DFT results

| crystal | symmetry | functional | remark | result |
|---|---|---|---|---|
| ordered Ge0.2Si0.8C | P3m1 | GFN1-xTB (tight binding) | without LO-TO splitting | top zone-centre optical mode 766 cm-1 |
| HfSnSe4 | P-3m1 | DFT-LDA | - | atomic volume 24.1 Å3/atom |